Simulation summary

Ba2Y2Sn2O (I4/mmm) | MACE-MPA-0+D3(BJ) (machine-learned potential) | energy of formation: -1.50 eV per atom
C7Br9N (Fdd2) | r2SCAN+D3(BJ) | energy of formation: 0.08 eV per atom
SnSi4CGe4 (I-4m2) | SevenNet-l3i5 (machine-learned potential) | energy of formation: 0.20 eV per atom
KHCl2 (P21/m) | vdW-DF-cx | energy of formation: -1.45 eV per atom
AuFe (R-3m) | GAM | energy of formation: 0.25 eV per atom
C18H15ClF3NO (P1) | SevenNet-l3i5+D3(BJ) (machine-learned potential) | energy of formation: -0.30 eV per atom
In7N2P2Sb3 (R3m) | vdW-DF2 (remark: doubtful: it includes the strain energy of another functional's geometry) | energy of formation: 0.21 eV per atom
ordered ScAs0.5Sb0.5 (P63/mmc) | MACE-MPA-0 (machine-learned potential) | energy of formation: -1.15 eV per atom
GaIrTiCa (F-43m) | SCAN | energy of formation: -0.55 eV per atom
Sr3Sb2P (P-62m) | MACE-MPA-0 (machine-learned potential) | energy of formation: -0.99 eV per atom
YRuIr (Imma) | PBEsol | energy of formation: -0.55 eV per atom
LaCa3Te4 (Cmmm) | r2SCAN-L (remark: doubtful: it includes the strain energy of another functional's geometry) | energy of formation: -1.79 eV per atom